A loss peak (mostly the Si-H stretch of SiH bonded to three Si) in the infrared difference spectrum (after less before, reacting groups only, field normal to the surface, 20 cm-1 line width) of the step Si-H* + HfCl4 → Si-HfCl3* + HCl on Si(100)-(2×1):H with one H bonded to each Si of every dimer (1.2 nm² cell) was studied in r2SCAN+rVV10 (remark: not checked against measurements; this method's intensities are noisy on Si and Ge, and weak ones by twofold or more; the product may have lower forms), where its decrease in IR intensity per cell (single-line equivalent, matched by peak height) equals 17 km/mol. Within r2SCAN+rVV10, a loss peak (mostly the O-H stretch of OH bonded to Si) in the infrared difference spectrum (after less before, reacting groups only, field normal to the surface, 20 cm-1 line width) of the step Mo(CO)6 → Mo(CO)5* + CO on α-cristobalite SiO2(101) slab bearing 4.9 single silanols (≡Si-OH) per square nanometer of surface (1.6 nm² cell) (remark: not checked against measurements; the product may have lower forms) is found to have a decrease in IR intensity per cell (single-line equivalent, matched by peak height) of 9.1 km/mol. A loss peak (mostly the bend of NH bonded to two Si) in the infrared difference spectrum (after less before, reacting groups only, field normal to the surface, 20 cm-1 line width) of the step Mo(CO)6 → Mo(CO)5* + CO on β-Si3N4(0001) (NH2: 6.0 nm⁻², NH: 6.0 nm⁻²) (1.5 nm² cell) was studied in r2SCAN+rVV10 (remark: not checked against measurements; the product may have lower forms), where its decrease in IR intensity per cell (single-line equivalent, matched by peak height) equals 20 km/mol. A loss peak (mostly the O-H stretch of hydrogen-bonded OH bonded to two Al; the lower in wavenumber of 2 such) in the infrared difference spectrum (after less before, reacting groups only, field normal to the surface, 20 cm-1 line width) of the step O-H* + O-MoF5* → (O)2MoF4* + HF (earlier: MoF6 binds at O-H and loses F as HF) on hydroxyl-terminated α-Al2O3(0001) (15.3 μ-OH/nm²) (1.4 nm² cell) was studied in r2SCAN+rVV10 (remark: not checked against measurements; the product may have lower forms), where its decrease in IR intensity per cell (single-line equivalent, matched by peak height) equals 52 km/mol. Within r2SCAN+rVV10, a loss peak (mostly the O-H stretch of OH bonded to Hf) in the infrared difference spectrum (after less before, reacting groups only, field normal to the surface, 20 cm-1 line width) of the step O-H* + HfCl4 → O-HfCl3* + HCl on hydroxylated m-HfO2(-111) surface (OH coverage: 2.3 nm⁻² terminal, 2.3 nm⁻² bridging) (1.3 nm² cell) (remark: not checked against measurements; the product may have lower forms) is found to have a decrease in IR intensity per cell (single-line equivalent, matched by peak height) of 12 km/mol. A loss peak (mostly the umbrella of CH3 bonded to three Ru) in the infrared difference spectrum (after less before, reacting groups only, field normal to the surface, 20 cm-1 line width) of the step Me* + H* → CH4 (earlier: CH4 dissociates at a bond to H) on Ru(0001) with no preadsorbed species (1.0 nm² cell) was studied in r2SCAN+rVV10 (remark: not checked against measurements; the product may have lower forms), where its decrease in IR intensity per cell (single-line equivalent, matched by peak height) equals 17 km/mol.